Simulation summary

[DFT (r2SCAN)] VPSe3 in No. 36: magnetic moment = 0.00 μ_B/atom
[DFT (r2SCAN)] BaCaSiO4 in No. 143: magnetic moment = 0.00 μ_B/atom
[r²SCAN+rVV10] CsPbO(CO3) in No. 8: magnetic moment = 0.00 μ_B/atom
[r²SCANh] AlN: magnetic moment = 0.00 μ_B/atom
[DFT (r2SCAN)] LuFe2SiC in Cmcm: magnetic moment = 0.00 μ_B/atom
[DFT-PBE] LuWO4Cl in No. 12: magnetic moment = 0.00 μ_B/atom
[DFT (r2SCAN)] BaSrNb2O6 in Fm-3m: magnetic moment = 0.00 μ_B/atom
[DFT (r2SCAN)] Ti2Ru4ZnAl in No. 123: magnetic moment = 0.00 μ_B/atom